Compound; Case; Method; Remark; Intrinsic-atomic-orbital (IAO) charge of Ga (ground state) [e]
amorphous InGaZnO₄ capped with amorphous HfO₂; "Ga atom (bonded to 5 O at 1.85 to 2.09 Å; 2.2 Å from the defect's centre; 3.2 Å into the amorphous InGaZnO4 from the interface) at interstitial H (charge +1; 1.0 Å into the amorphous InGaZnO4 from the interface) in a stack"; HSE06; one small model of the interface; 1.06
SiO₂/GaN(11̄00); "Ga atom (bonded to 3 N at 1.91 to 1.95 Å; 1.9 Å from the defect's centre; 3.5 Å into the GaN from the interface) at an N vacancy (charge +1; 4.4 Å into the GaN from the interface) in a stack"; HSE06; one small model of the interface; 0.67
Al₂O₃/Ga-terminated GaSb(001); "Ga atom (bonded to 4 Sb at 2.63 to 2.67 Å; 6.7 Å into the GaSb from the interface) in a stack"; HSE06; one small model of the interface; -0.20